Computed values

Compound & Space group & System & Theory & Remark & Result \\
\hline
H-terminated Si$_{0.5}$Ge$_{0.5}$(100)-(2×1) with one H per dimer atom & - & etch step (*Ge)(*Si)Si(OH)2 + H2O(g) + H2O(g) → (*Ge)Si(OH)3 + *SiH + H2O(g) (H2O breaking the Si-Si back bond, with a second H2O as the proton's relay; once the site has reacted with 1 H2O), reacting Si with initial Si–O 1.64, 1.65 Å, Si–Si 2.36 Å and Si–Ge 2.41 Å, 2.36 Å bond cleaved, 1.22 nm² supercell & RPBE//r2SCAN+rVV10 & not checked against measurements; one random arrangement of the alloy & ΔE$_{ads}$ of the co-adsorbed reactant pair (negative if favorable) -0.43 eV; reaction energy ΔE at the most favourable site found (isolated reactants to isolated products) -0.41 eV \\
gaseous LaCl3 & - & name: lanthanum trichloride & binary-encounter-Bethe (BEB) theory on G0W0 levels//ωB97X-D3(BJ) & not checked against measurements & total electron-impact ionization cross section at 100 eV 15.1 Å²; total electron-impact ionization cross section at 200 eV 11.5 Å²; total electron-impact ionization cross section at 500 eV 6.52 Å²; total electron-impact ionization cross section at 1000 eV 3.89 Å² \\
IrSi & No. 62 & zinc diffusion by exchange with a vacancy, substitutional on the Si site, paired with a Si vacancy, b < a < c setting & r²SCAN & - & Q$_{Bader}$(Zn), lowest-energy state 0.50 e; Zn magnetic moment in the lowest-energy configuration 0 Bohr magnetons; defect relaxation volume in the ground state -2.1 Å3; shortest Zn-Ir distance in the lowest-energy state 2.54 Å; shortest Zn-Si distance in the lowest-energy state 2.62 Å \\
β-Ga$_2$O$_3$ & No. 12 & S$_{\mathrm{O}}$–v$_{\mathrm{Ga}}$ center, Ga site: 4-fold O coordination, mean distance 1.84 Å, O site: 3-fold Ga coordination, mean distance 1.87 Å, net moment 0 μB (q = +3) and 1 μB (q = +2) & r²SCAN & it has rearranged away from the named sites; the same atoms are lower as another defect; one charge is never the lowest (negative U); one vibration describes it poorly; the host also self-traps holes; from an extrapolated curve; such barriers missed their lab check, and real ones can be far lower & hole capture barrier from Marcus theory (initial charge state +2) 0.09 eV \\